Calculated properties

Ga2SbAs (Cmmm) / HSE06 (remark: doubtful: two programs disagree under PBEsol) / a 10.00 Å / unit-cell parameter b 10.44 Å